First-principles data

At the DFT-LDA level, InGaZnO$_{4}$ [R3m] (+1.5% uniaxial strain along [1-100], other dimensions held) shows a strain energy of 2.090 meV atom⁻¹ and an axial stress under uniaxial loading (tensile positive) of 3.840 GPa. At the r2SCANh level, CsInBr3 [Imm2] (-1.5% biaxial strain in the (001) plane) shows a theoretical minimum vertical band gap of 3.676 eV. According to DFT (r2SCAN), L12-ordered CrPt$_{3}$ (+1.5% biaxial strain in the (001) plane, other dimensions held) has a net magnetic moment μ of 0.76 μB per atom. Measurements on unstrained CrPt3 (Cu3Au type, Pm-3m) find a saturation moment per atom of 0.545 μB (0 K, ordered state). At the DFT (PBEsol) level, KCaYF$_{6}$ [P-6] shows a ρ of 3.994 g/cm^3, an average nearest-neighbor distance ⟨d$_{NN}$⟩ of 2.330 Å, a lattice parameter a of 6.255 Å, a unit cell dimension c of 3.461 Å and an average K-site bond length (6 nearest neighbors) of 2.651 Å. At the DFT (PBEsol) level, ordered Cd$_{0.125}$Zn$_{0.875}$Te [P3m1] shows a mean atomic volume of 28.7 A^3/atom. According to DFT (r2SCAN), ordered Ta$_{0.5}$Nb$_{0.5}$WC [P3m1] has a ρ of 14.01 g/cm^3, an average nearest-neighbor distance ⟨d$_{NN}$⟩ of 2.144 Å, a lattice parameter a of 3.090 Å, a unit cell dimension c of 9.540 Å and an average W-site bond length (3 nearest neighbors) of 2.127 Å. At the optB88-vdW level, Ga3AlAs2P2 [Pmm2] shows a mean atomic volume of 22.1 A^3/atom. At the WC level, HfZrNiGa$_{3}$ [R3m] (remark: doubtful: it includes the strain energy of another functional's geometry) shows a mixing enthalpy with respect to R-3m Hf$_{2}$NiGa$_{3}$ and R-3m Zr$_{2}$NiGa$_{3}$ of 0.833 meV atom⁻¹.